Ru at the Σ9 (114)[1-10] symmetric tilt grain boundary in fcc Ir, substituting for Ir 1.7 Å from the boundary plane, one solute atom per 1.25 nm² by r2SCAN meta-GGA (remark: this method missed its lab check) -> segregation energy from a substitutional site in bulk Ir (negative if bound) 0.01 eV
Ni at the Ir/α-Al₂O₃ coincidence phase boundary, (111) plane of Ir against the Al-terminated (0001) plane of α-Al₂O₃, 0.77 nm² of interface per solute atom, surface cell ratio 3:1, relative rotation 30°, residual Al₂O₃ strain -1.1% / -1.1% by DFT (PBEsol) (remark: not checked against measurements; an idealized interface, with no sites tried inside the Al2O3; the cell's two interfaces act on each other across the thin layer) -> segregation energy from a substitutional site in bulk Ir (negative if bound) (most stable site) -0.25 eV
Ta at the coincidence interface of Ir(111) with N-terminated TiN(111), one solute atom per 1.02 nm², matched at 16:13 surface cells, rotated by 13.9°, TiN strained by 0.8% and 0.8% by r2SCAN meta-GGA (remark: not checked against measurements; an idealized interface, with no sites tried inside the TiN) -> segregation energy from a substitutional site in bulk Ir (negative if bound) (most stable site) -1.21 eV
W at the Ir/TaN coincidence phase boundary, (111) plane of Ir against the N-terminated (0001) plane of WC-type TaN, 1.02 nm² of interface per solute atom, surface cell ratio 16:13, relative rotation 13.9°, residual TaN strain 2.7% / 2.7% by RPBE (remark: not checked against measurements; an idealized interface, with no sites tried inside the TaN) -> segregation energy from a substitutional site in bulk Ir (negative if bound) (most stable site) -0.24 eV
Mo at the coincidence interface between Ir(111) and bcc Ta(110), on the most compressed Ir site, 1 solute/0.77 nm², 6:5 surface cells, twisted by 19.5°, Ta strained by 0.8% and -1.3% in plane by r2SCAN meta-GGA (remark: not checked against measurements; an idealized interface, with no sites tried inside the Ta) -> segregation energy from a substitutional site in bulk Ir (negative if bound) 0.15 eV
tin at the coincidence interface of iridium (111) with silicon-terminated 3C-SiC(111), 0.77 nm² of interface per solute atom, surface cell ratio 4:3, relative rotation 30°, residual SiC strain 1.9% / 1.9% by RPBE (remark: not checked against measurements; an idealized interface, with no sites tried inside the SiC) -> segregation energy from a substitutional site in bulk Ir (negative if bound) (most stable site) -0.70 eV
Mo at the coincidence interface of Ir(111) with N-terminated wurtzite AlN(000-1), one solute atom per 0.77 nm², matched at 4:3 surface cells, rotated by 30°, AlN strained by 1% and 1% by RPBE (remark: not checked against measurements; an idealized interface, with no sites tried inside the AlN) -> segregation energy from a substitutional site in bulk Ir (negative if bound) (most stable site) -0.03 eV
Ta at the Ir(111)/β-Si₃N₄(0001) coincidence interface, solute occupying an Ir site 1.0 Å from the interface plane, one per 1.60 nm², surface cells matched 25:3, rotated by 30°, Si₃N₄ strained 3.2% and 3.2% by r2SCAN meta-GGA (remark: not checked against measurements; an idealized interface, with no sites tried inside the Si3N4) -> segregation energy from a substitutional site in bulk Ir (negative if bound) -0.63 eV